DFT results

crystal; system; functional; remark; A_iso(¹¹⁵In) [MHz]; axial component of the ¹¹⁵In hyperfine tensor, (A∥ − a_iso)/2 [MHz]
bixbyite indium oxide; substitutional Al on the In site complexed with substitutional Zn on the In site, charge 0, spin 1/2, on the In site with 6 O at a mean 2.18 Å and the In site with 6 O at a mean 2.19 Å, about C1 symmetry, nucleus: In with 6 O at 2.12 to 2.24 Å, 2.24 Å from the atom with the most spin; HSE; "a lower, rearranged state exists; the isotropic part lacks core polarization"; -96.2; -2.57